Simulation summary

compound  case  method  remark  result
amorphous In-Ga-Zn oxide (In:Ga:Zn = 1:1:4)  Zn atom (neighbours O at 1.97, 2.04, 2.06 and 2.37 Å; H at 1.78 Å; nearest metal Zn at 2.98 Å; 1.78 Å from the defect) at an O vacancy holding two H (charge +2; as one H on metal and a hydroxyl; the missing O was bonded to 2 In and 2 Zn; nearest metals In at 1.9 Å, Zn at 2.1 Å, Zn at 2.2 Å, Ga at 3.1 Å and In at 3.2 Å)  r2SCAN  such values missed their lab check; a learned potential made the glass  quadrupole coupling C_Q of ⁶⁷Zn 8.0 MHz; field-gradient asymmetry η 0.78
a-In-Zn-O (cation ratio In:Zn = 1:2)  Zn atom (bonded to 4 O; 3.28 Å from the defect) at interstitial H (charge -1; as H on metal; nearest metals Zn at 1.6 Å, Zn at 1.7 Å, In at 2.8 Å, Zn at 2.8 Å and Zn at 3.3 Å)  LAK on r²SCAN geometries  such values missed their lab check; a learned potential made the glass; usually not the lowest form at this charge  quadrupole coupling C_Q of ⁶⁷Zn -22.5 MHz
amorphous phase of In-Ga-Zn-O with 3:1:1 cation stoichiometry  Zn atom (bonded to 6 O; 3.52 Å from the defect) at an O vacancy holding one H (charge +1; as H on metal; the missing O was bonded to 2 In and 2 Zn; nearest metals Zn at 1.7 Å, Zn at 1.8 Å, In at 2.5 Å, In at 2.7 Å and Zn at 3.6 Å)  LAK on r²SCAN geometries  such values missed their lab check; a learned potential made the glass  quadrupole coupling C_Q of ⁶⁷Zn 16.0 MHz
amorphous In-Ga-Zn oxide (In:Ga:Zn = 2:1:2)  Zn atom (bonded to 4 O; 2.80 Å from the defect) at interstitial H (charge -1; as H on metal; nearest metals In at 1.8 Å, In at 2.2 Å, Ga at 2.7 Å, Zn at 2.8 Å and Ga at 2.9 Å)  r2SCAN  such values missed their lab check; a learned potential made the glass; usually not the lowest form at this charge  quadrupole coupling C_Q of ⁶⁷Zn -17.6 MHz; field-gradient asymmetry η 0.79
a-In-Zn-O (cation ratio In:Zn = 1:1)  Zn atom (bonded to 5 O; to 4 O without the defect; 2.99 Å from the defect) at an O vacancy (charge +2; the missing O was bonded to 3 In and 1 Zn; nearest metals Zn at 1.8 Å, In at 2.5 Å, In at 2.7 Å, In at 2.7 Å and Zn at 3.0 Å)  HSE06 on r²SCAN geometries  such values missed their lab check; a learned potential made the glass; includes a lasting rearrangement of the glass  quadrupole coupling C_Q of ⁶⁷Zn 18.4 MHz
a-Ga-Zn-O (cation ratio Ga:Zn = 1:1)  Zn atom (bonded to 4 O; 3.74 Å from the defect) at an O vacancy (charge 0; the missing O was bonded to 1 Ga and 2 Zn; nearest metals Zn at 1.4 Å, Ga at 1.7 Å, Zn at 1.9 Å, Ga at 3.1 Å and Ga at 3.4 Å)  LAK on r²SCAN geometries  such values missed their lab check; a learned potential made the glass  quadrupole coupling C_Q of ⁶⁷Zn 39.1 MHz
amorphous phase of In-Ga-Zn-O with 5:1:6 cation stoichiometry  Zn atom (bonded to 4 O; 3.32 Å from the defect) at an O vacancy with one H 2.7 Å away (charge -1; as H on metal; the missing O was bonded to 1 In and 3 Zn; the metals nearest to the vacant site are Zn at 1.6 Å, Zn at 1.8 Å, In at 2.0 Å, Zn at 2.2 Å and Zn at 3.1 Å)  LAK on r²SCAN geometries  such values missed their lab check; a learned potential made the glass; it may ionize in a larger cell; metals trap two of the electrons, and in HSE06 such forms are almost never as stable as charge +1  quadrupole coupling C_Q of ⁶⁷Zn 25.6 MHz
a-Ga-Zn-O (cation ratio Ga:Zn = 1:2)  Zn atom (neighbours O at 1.79, 1.84 and 1.98 Å; nearest metal Zn at 2.79 Å; 2.36 Å from the defect) at an O vacancy (charge +2; the missing O was bonded to 4 Zn; nearest metals Zn at 2.4 Å, Zn at 2.5 Å, Zn at 2.7 Å, Zn at 2.8 Å and Zn at 3.2 Å)  LAK on r²SCAN geometries  such values missed their lab check; a learned potential made the glass  quadrupole coupling C_Q of ⁶⁷Zn 55.5 MHz; field-gradient asymmetry η 0.74